First-principles data

Crystal & Symmetry & System & Functional & Result \\
\hline
Fe5Si3 & P63/mcm & point defect Rh_{Si}, with 8.33% rhodium & rMS-RPBEl & density of states within about 0.4 eV of the Fermi level 0.608 states/eV per atom; spin polarisation near the Fermi level -42.88 %; net spin moment of the cell 39.14 μB; largest spin moment on one atom 2.764 μB \\
Zr6N6TeS2 & P-31m & - & r²SCAN+SOC & volume 15 Å³ per atom \\